{"formula": "rhombohedral BaTiO3", "sg": "R3m", "xc": "SevenNet-l3i5+D3(BJ) (machine-learned potential)", "energy relative to the C2221 structure [meV/atom]": -6.75}